r2SCAN run on Cs2MnF2Cl4 (I4/mmm), neutral Mn vacancy, 36-atom cell, from the pure elements (remark: doubtful: the cell's symmetry or starting geometry may have kept it from a lower structure) finished: formation enthalpy = 11.92 eV
r2SCAN+D3(BJ)+SOC run on Ca3Mg7In4 (P-1), neutral H interstitial, 28-atom cell, from the pure elements (remark: doubtful: it includes the strain energy of another functional's geometry) finished: formation enthalpy = 0.09 eV
PET-OMAD-S (machine-learned potential) run on Ni2Si (Pmmn), neutral Ni-on-Si antisite, 36-atom cell, Si-rich finished: formation enthalpy = 2.98 eV
PET-MAD-S 1.6 (machine-learned potential) run on Zr10Ga3Bi3 (P-62m), neutral Bi-on-Zr antisite defect (BiZr) (next to 3 Bi, 2 Ga and 10 Zr), 32-site supercell, all Δμ = 0 relative to the elemental phases finished: formation enthalpy = 2.08 eV
r2SCAN run on In5Al3As4Sb4 (R3m), neutral In vacancy (site 1 of 5), 64-atom cell, from the pure elements (remark: doubtful) finished: formation enthalpy = 3.59 eV
HSE06 run on NaBa4B3N6 (Im-3m), neutral Na-on-Ba antisite defect (NaBa), 28-site supercell, all Δμ = 0 relative to the elemental phases (remark: doubtful: it includes the strain energy of another functional's geometry) finished: formation enthalpy = 3.77 eV
r2SCAN+D3(BJ)+SOC run on Sc3Ru2In3 (P31m), neutral Ru-on-Sc antisite defect (RuSc), 24-site supercell, all Δμ = 0 relative to the elemental phases (remark: doubtful: it includes the strain energy of another functional's geometry) finished: formation enthalpy = 2.14 eV
PBEsol run on Zr3Ti4As4 (Immm), neutral Zr interstitial, 33-atom cell, from the pure elements finished: formation enthalpy = 2.59 eV
PBEsol run on Ta5MoN6 (P-6), neutral Mo-on-Ta antisite (site 3 of 4), 36-atom cell, from the pure elements finished: formation enthalpy = 2.29 eV
r2SCAN+D3(BJ) run on double perovskite LiLa2ReO6, neutral vacancy on the Re sublattice (VRe), 40-site supercell, all Δμ = 0 relative to the elemental phases (remark: doubtful: it includes the strain energy of another functional's geometry) finished: formation enthalpy = 2.77 eV
MACE-MPA-0 (machine-learned potential) run on MgCd3Hg3Te7 (Cm), neutral Te-on-Hg antisite defect (TeHg) (site 3 of 3), 42-site supercell, all Δμ = 0 relative to the elemental phases finished: formation enthalpy = 1.17 eV
PET-MAD-S 1.6 (machine-learned potential) run on Ag4CuIn3 (P3m1), neutral vacancy on the Ag sublattice (VAg) (site 3 of 4), 32-site supercell, all Δμ = 0 relative to the elemental phases (remark: doubtful: the cells may differ in a second way, such as a distortion that only some of them made, so their differences needn't come from the stated change) finished: formation enthalpy = 0.58 eV